Simulation summary

Within r2SCAN meta-GGA, a neutral vacancy on the nickel sublattice (V_Ni) in NiMnSrGe2 (space group I-4m2, #119) (25 atoms per supercell) is found to have a mean outward displacement of first-shell atoms from the defect site of 0.069 Å and a largest displacement of a host atom of 0.099 Å.
A neutral vacancy on the iron sublattice (V_Fe) in AlFe4Hf (space group F-43m, #216) (24 atoms per supercell) was studied in DFT (PBEsol), where its mean outward displacement of first-shell atoms from the defect site equals -0.025 Å and its largest displacement of a host atom equals 0.036 Å.
A neutral vacancy on the carbon sublattice (V_C) in Sc2Y2CSb2 (space group I4/mmm, #139) (35 atoms per supercell) was studied in r2SCAN meta-GGA, where its mean outward displacement of first-shell atoms from the defect site equals 0.063 Å and its largest displacement of a host atom equals 0.169 Å.
A neutral Pb vacancy (site 2 of 4) in Pb4SnSe4Te (space group Cm) (30-atom cell) was studied in r2SCAN meta-GGA, where its mean outward displacement of first-shell atoms from the defect site equals 0.100 Å and its largest displacement of a host atom equals 0.264 Å.
A neutral Pt vacancy (4-fold site) in SrPt2GaGe (space group P4/nmm) (30-atom cell) was studied in r2SCAN meta-GGA, where its mean outward displacement of first-shell atoms from the defect site equals -0.044 Å and its largest displacement of a host atom equals 0.123 Å.
Within r2SCAN meta-GGA, a neutral W-on-V antisite in V2WSi6 (space group C222) (36-atom cell) is found to have a mean outward displacement of first-shell atoms from the defect site of 0.035 Å and a largest displacement of a host atom of 0.046 Å.
Within r²SCAN+D3(BJ), a neutral vacancy on the cadmium sublattice (V_Cd) (site 1 of 2) in SnCdO2 (space group Pmm2, #25) (24 atoms per supercell) is found to have a mean outward displacement of first-shell atoms from the defect site of 0.414 Å and a largest displacement of a host atom of 0.946 Å.
Within HSE06 hybrid DFT, a neutral vacancy on the oxygen sublattice (v_O) (next to 1 Al and 2 V) in VAlO4 (space group P2/c, #13) (24 atoms per supercell) is found to have a mean outward displacement of first-shell atoms from the defect site of 0.182 Å and a largest displacement of a host atom of 0.234 Å.
Within r2SCAN meta-GGA, a neutral Ag-on-Pt antisite in Sc3Pt2Ag3 (space group P31m) (24-atom cell) is found to have a mean outward displacement of first-shell atoms from the defect site of 0.027 Å and a largest displacement of a host atom of 0.099 Å.
Within r2SCAN meta-GGA, a neutral vacancy on the sulfur sublattice (V_S) (site 3 of 5) in Cd6S5Te (space group Cm, #8) (36 atoms per supercell) is found to have a mean outward displacement of first-shell atoms from the defect site of -0.134 Å and a largest displacement of a host atom of 0.759 Å.
Within r2SCAN meta-GGA, a neutral vacancy on the rhodium sublattice (V_Rh) in ZnRh2Nb (space group I4/mmm, #139) (32 atoms per supercell) is found to have a mean outward displacement of first-shell atoms from the defect site of -0.030 Å and a largest displacement of a host atom of 0.062 Å.
A neutral vacancy on the titanium sublattice (V_Ti) (next to 6 N) in W4Ti2CN5 (space group P3m1, #156) (48 atoms per supercell) was studied in r2SCAN meta-GGA, where its mean outward displacement of first-shell atoms from the defect site equals 0.057 Å and its largest displacement of a host atom equals 0.180 Å.